Calculated properties

Task: estimate the r²SCAN result for a Zn atom (bonded to 4 O; 3.59 Å from the defect) at interstitial H (charge +1; as a hydroxyl; nearest metals Zn at 2.4 Å, Zn at 2.5 Å, Zn at 2.5 Å, Zn at 2.6 Å and Zn at 2.6 Å) in a-InZnO (In:Zn = 1:5) (remark: not checked against measurements; a learned potential made the glass; includes a lasting rearrangement of the glass; without the cell's charged background, about 0.2 eV higher per unit of positive charge; with the core hole its sign may differ).
Answer: Zn 1s BE shift (initial state only) vs. mean Zn BE of the defect-free film -0.17 eV and initial-state zinc 1s core-electron binding energy minus that of the same atom without the defect 0.04 eV

Task: estimate the r²SCAN result for a Zn atom (bonded to 5 O; 3.79 Å from the defect) at an O vacancy holding one H (charge -1; as H on metal; the missing O was bonded to 1 In and 2 Ga; nearest metals Ga at 1.9 Å, In at 2.0 Å, Ga at 2.5 Å, Zn at 2.7 Å and In at 3.1 Å) in amorphous In-Ga-Zn oxide (In:Ga:Zn = 1:2:1) (remark: not checked against measurements; a learned potential made the glass; metals trap two of the electrons, and in HSE06 such forms are almost never as stable as charge +1; includes a lasting rearrangement of the glass; without the cell's charged background, about 0.2 eV higher per unit of positive charge; with the core hole its sign may differ).
Answer: Zn 1s BE shift (initial state only) vs. mean Zn BE of the defect-free film -0.34 eV and initial-state zinc 1s core-electron binding energy minus that of the same atom without the defect 0.07 eV